Computed values

## GaAu3Ca2 (Pmm2)
PET-OMat-S (machine-learned potential) results
Hill shear modulus: 19.38 GPa
polycrystalline Young's modulus (Hill): 52.06 GPa
Voigt-Reuss-Hill Poisson ratio ν_VRH: 0.343
polycrystalline P-wave velocity: 3.010 km/s
S-wave velocity of the polycrystalline material: 1.472 km/s
Debye temperature from elastic wave velocities: 173.3 K